r2SCAN+rVV10 predicts that WZrC [Pm] (remark: doubtful: it includes the strain energy of another functional's geometry) has a total energy with respect to the Ima2-ordered phase of -21.14 meV/atom.